Computed values

At the r2SCAN meta-GGA level, rhombohedral AlGa₂Rh₅V₂ (space group R3̄m) shows a maximum on-site magnetic moment of 1.64 μ_B, a μ0M of 0.00 T, a magnitude of the spin polarisation of the Fermi-level density of states of 0.00 % and a min(E_non-FM) − EFM of -21 meV per magnetic atom.